{"compound": "pristine (1-102) facet of α-phase Al₂O₃", "system": "C atom (bonded to 3 H and Si; one of 3 alike) of intact adsorbed SiMe3Cl, 0.82 nm⁻² coverage", "method": "HSE06 ΔSCF on r²SCAN+rVV10 geometries", "remark": "its lab check passed, but had no case like this; at best metastable, as a reacted form is lower", "C 1s binding energy (referenced to the vacuum level of the adsorbate-free surface, calibrated to one measured line) [eV]": 289.82}